Simulation summary

2H-AlN, complex formed by an oxygen dopant on a nitrogen site and a zirconium dopant on an aluminum site, charge -1, spin 1/2, about Cs symmetry, nucleus: N with 3 Al at 1.85 to 1.88 Å and 1 Zr at 2.12 Å, 2.12 Å from the atom with the most spin, mean of 2 alike
functional: HSE06
smallest-magnitude principal value of the ¹⁴N hyperfine tensor: -1.65 MHz
intermediate-magnitude principal value of the ¹⁴N hyperfine tensor: -1.80 MHz
largest-magnitude principal component of the nitrogen-14 hyperfine interaction: 2.62 MHz
core polarisation term of the ¹⁴N isotropic HFCC: -0.85 MHz